Within r²SCAN, ZrFe6Sn6 in No. 191 is found to have a CIELAB lightness of 78, a color coordinate a* of -1, a CIELAB b* of 5 and a C* (CIELAB color) of 5. SrPt2Zn2 in No. 139 was studied in r²SCAN, where its CIELAB lightness equals 76, its color coordinate a* equals -2, its CIELAB b* equals -2 and its C* (CIELAB color) equals 3.